AlSeCl [Pmn2_1, #31]
functional: HSE
calculated bandgap energy: 4.7 eV

LiCuFe2Se4 (lithium copper iron selenide) [Fmm2, #42]
functional: r²SCAN
formation energy per atom: -0.6 eV atom⁻¹

Na2Ti2Sb2O [I4/mmm, #139]
functional: r²SCAN
maximum local magnetic moment: 0.53 μB
saturation magnetization: 0.00 T
magnitude of the spin polarisation of the Fermi-level density of states: 0.0 %
magnetic energy difference ΔE = E_other − E_FM (lowest-energy other order): -24 meV per magnetic atom

HgSO4 [C2/c]
functional: r2SCANh
formation energy per atom: -1.1 eV atom⁻¹
measured: HgSO4 (orthorhombic, Pmn21): formation enthalpy = -704 kJ/mol

NaCuFe2Se4 (sodium copper iron selenide) [Cm, #8]
functional: a study of an altermagnet's splitting in HSE06 (with r2SCAN+rVV10's k-mesh correction)
remark: from a coarse k-mesh
mean AM spin splitting at the HSE06 level: 0.091 eV

Pd-Cu-Sn compound Pd2Cu5Sn [P4/mmm, #123]
functional: r²SCAN
total magnetic moment per atom: 0.0 μB/atom

MgIrO4 [I41md]
functional: r²SCAN
maximum local magnetic moment: 0.85 μB
saturation magnetization: 0.00 T
magnitude of the spin polarisation of the Fermi-level density of states: 0.0 %
magnetic energy difference ΔE = E_other − E_FM (lowest-energy other order): -129.3 meV per magnetic atom

Li3FeO4 (lithium iron oxide) [P2/c, #13]
functional: r2SCAN+U
formation energy per atom: -1.8 eV atom⁻¹